* Pt2Ge3 (space group Pnma, no. 62): r²SCAN equilibrium crystal shape (ECS) elongation 1, flatness of the equilibrium crystal habit 1.03, Wulff area fraction of the main facet family 20.3 %, average surface energy of the equilibrium crystal shape 1.15 J/m^2, formation energy of a 5 nm nanoparticle -0.249 eV/atom, sphericity of the Wulff shape 0.95
* Mn7As10O18Cl8 (space group P-1, no. 2): r2SCAN+U+rVV10 exfoliation energy per unit area 15.7 meV/Å²
* Sr2RhZn (space group R3m, no. 160): r²SCAN density ρ 4.39 g cm⁻³, energy relative to competing phases -48 meV/atom, cohesive energy (E_coh) 3.00 eV/atom, density of states at the Fermi level 0.80 per eV per atom
* Nb2Te3 (space group P21/m, no. 11): r2SCAN+rVV10 volume per atom 24.6 Å³/atom
* CuAlTeS (101) (space group I212121, no. 24): HSE06, as a correction to r2SCAN+rVV10 (remark: from the mean of two faces 0.6 eV apart) IP_HSE06 5.78 eV, electron affinity χ of the lowest-energy surface calculated with HSE06 4.01 eV
* ReTe2 (space group P-1, no. 2), Re_i: the study of a defect in HSE06 (with r2SCAN+rVV10's lattice and size correction) donor level below the CBM (HSE06) 0.66 eV, defect acceptor ionization energy E_A − E_V calculated with HSE06 0.36 eV, HSE06 trap depth of the deepest defect level, relative to the nearest band edge 0.36 eV
* LiLa4AuO8 (space group Cmmm, no. 65): r²SCAN bulk modulus K 124 GPa
* Pr2CuGa7 (space group P4mm, no. 99): r²SCAN bulk modulus K 81 GPa
* Rb2Sn2O3 (space group R-3m): r2SCAN+rVV10 heat of formation -1.62 eV/atom
* ScSF (space group Pmmn, no. 59): optB86b-vdW volume per atom 18.5 Å³/atom
* Cu8Ga7SbO16 (space group C2/m, no. 12): r2SCANh calculated E_gap 2.22 eV
* L12 ScAl3 (space group Pm-3m): RPA on RPBE's orbitals, for r2SCAN+rVV10's lowest face surface energy in the random phase approximation 1.40 J/m^2
* Y6MgSi2S14 (space group P3, no. 143): an optimally tuned hybrid with spin-orbit coupling calculated E_gap 3.45 eV; vs observed: Y6MgSi2S14 (hexagonal, P63): band gap = 2.26 eV
* Sn2O3 (space group R-3, no. 148): r²SCAN modulus of rigidity (G) 19 GPa, tensile modulus 47 GPa
* Ge19Sb4I4 (space group P-43n): HSEsol calculated smallest direct band-gap energy E_g,dir 1.81 eV, calculated band gap with SOC 1.66 eV, density ρ 6.22 g cm⁻³, energy relative to competing phases -22 meV/atom; vs observed: Ge19Sb4I4 (phase not stated): band gap = 1.16 eV (298 K); Ge19Sb4I4 (phase not stated): density = 6.1 g/cm³ (298 K, from X-ray lattice parameters)
* CaPd3Ge2 (space group C2/m, no. 12): r²SCAN volume per atom 17.7 Å³/atom